Calculated properties

At the B3LYP-D4/C-PCM with no outer waters level, the aqueous [VO2(C3H4O4)(H2O)3]⁺ ion (distorted octahedral, singlet, ligand bound by 1 carboxyl O, protonated at carboxyl O ×2; ligand, in any protonation state: malonate) shows a V–O(carboxyl) bond length of 2.300 Å, a vanadium–oxo bond distance of 1.604 Å, a shortest V–O(aqua) bond length of 2.052 Å and a greatest vanadium–oxygen bond length to an aqua ligand of 2.234 Å.